First-principles data

Mg5Rh6Sn (No. 65) | r2SCAN+D3(BJ) | heat of formation: -0.60 eV atom⁻¹
NiAuSn8Sb10 (Cmmm) | r2SCAN | heat of formation: 0.09 eV atom⁻¹